Computed values

| compound | symmetry | system | theory | result |
|---|---|---|---|---|
| orthorhombic GaAl4Sb5 | Imm2 | (100) surface, 6.5-Å-thick slab | DFT-PBEsol | ionization energy 4.95 eV |
| trigonal TiSiC2 | P3m1 | Nb_{Ti} center (site 2 of 3), sublattice concentration 1/9 | DFT-PBEsol | calculated widest gap near the Fermi level 0.623 eV; calculated gap between filled and empty levels 0.000 eV |